We ran SCAN+rVV10 on ordered La₂Se₂.₅S₀.₅ [P-1, triclinic] and found that its E_f is -2.2 eV atom⁻¹.
When CdLaLuSiO6 [R3] (on the lattice of MgLaLuSiO6) is calculated with DD-r2SCANH, the computed direct gap E_g,dir is 7.616 eV.
We ran r2SCAN on WCu₂ [P6/mmm, hexagonal] and found that its cell volume per atom is 13 A^3/atom.
We ran r2SCAN on InAl3P2Sb2 [Cmm2] and found that its hole effective mass (harmonic mean over directions) is 0.263 m0.
We ran optPBE-vdW on PtAu₂Cu₉ [P-3m1, trigonal] and found that its cell volume per atom is 14 A^3/atom.
We ran r2SCAN on LaBiRuAlO₆ [R3, rhombohedral] and found that its D_calc is 8.121 g/cm3, its average nearest-neighbour interatomic distance is 2.018 Å, its a is 5.589 Å, its unit cell dimension c is 12.97 Å, its average distance from La to its 9 nearest neighbors is 2.630 Å and its average distance from Bi to its 9 nearest neighbors is 2.615 Å.
When RbLiZrF₆ [P312, trigonal] (at the lattice parameters of RbLiTiF₆) is calculated with r2SCAN, the average nearest-neighbour interatomic distance is 2.065 Å and the Zr-site bond length averaged over the 6 nearest neighbours is 2.006 Å.
We ran r2SCAN+D4 on AuPS2 [Pm] (-1% biaxial strain in the (100) plane) and found that its cell volume per atom is 22 A^3/atom.
We ran vdW-DF3-opt2 on HfSnO₄ [I-4m2, tetragonal] ((110)-plane biaxial strain: +1.6%) and found that its computed direct gap E_g,dir is 3.002 eV.
When CsSnH [Ama2, orthorhombic] (shear strain of +2.25% between the [010] and [100] directions) is calculated with r2SCAN+SOC, the strain energy per atom is 0.084 meV atom⁻¹ and the shear component of the stress tensor is 0.035 GPa.
We ran r2SCAN on BaCa3Zn4Ge4 [C2/m] and found that its cell volume per atom is 23 A^3/atom.
We ran AM05 on MnAgZnIn [P4mm, tetragonal] (-1.5% uniaxial deformation along [110]) and found that its net spin moment is 0.7 μB per atom.